DFT results

DFT-r2SCAN predicts that Ru2BaGe2B (P4/mmm) has a N_5d(EF) of Ba in states/(eV·Ba atom) of 0.18, a N_4d(EF) of Ru in states/(eV·Ru atom) of 0.29, a N_4s(EF) of Ge in states/(eV·Ge atom) of 0.059, a N_4p(EF) of Ge in states/(eV·Ge atom) of 0.29 and a N_2p(EF) of B in states/(eV·B atom) of 0.051.
DFT-r2SCAN gives Au9Pd3Ca2 (C222) a N_3d(EF) of Ca in states/(eV·Ca atom) of 0.11, a N_4d(EF) of Pd in states/(eV·Pd atom) of 0.23 and a N_5d(EF) of Au in states/(eV·Au atom) of 0.055.
r2SCAN+rVV10 predicts that RhSr3 (Cmcm) has a N_4d(EF) of Sr in states/(eV·Sr atom) of 0.54 and a N_4d(EF) of Rh in states/(eV·Rh atom) of 0.31.
DFT-r2SCAN gives Ba2Ag3Zn (Fmmm) a N_5d(EF) of Ba in states/(eV·Ba atom) of 1.03, a N_4d(EF) of Ag in states/(eV·Ag atom) of 0.033 and a N_3d(EF) of Zn in states/(eV·Zn atom) of 0.005.
DFT-r2SCAN gives Zr6C3ON2 (C2/m) a N_4d(EF) of Zr in states/(eV·Zr atom) of 0.39, a N_2p(EF) of C in states/(eV·C atom) of 0.081, a N_2p(EF) of O in states/(eV·O atom) of 0.083 and a N_2p(EF) of N in states/(eV·N atom) of 0.10.
DFT-r2SCAN gives Ga5IrRh4 (P4/mmm) a N_4d(EF) of Rh in states/(eV·Rh atom) of 0.42, a N_5d(EF) of Ir in states/(eV·Ir atom) of 0.33, a N_4s(EF) of Ga in states/(eV·Ga atom) of 0.056 and a N_4p(EF) of Ga in states/(eV·Ga atom) of 0.14.
DFT-r2SCAN gives AlGaCa (P4/nmm) a N_3d(EF) of Ca in states/(eV·Ca atom) of 0.26, a N_4s(EF) of Ga in states/(eV·Ga atom) of 0.026, a N_4p(EF) of Ga in states/(eV·Ga atom) of 0.21 and a N_3p(EF) of Al in states/(eV·Al atom) of 0.14.
r2SCAN+rVV10 gives Ta2NiTeSe4 (Cmcm) a N_3d(EF) of Ni in states/(eV·Ni atom) of 0.27, a N_5d(EF) of Ta in states/(eV·Ta atom) of 0.49, a N_5s(EF) of Te in states/(eV·Te atom) of 0.003, a N_5p(EF) of Te in states/(eV·Te atom) of 0.19 and a N_4p(EF) of Se in states/(eV·Se atom) of 0.078.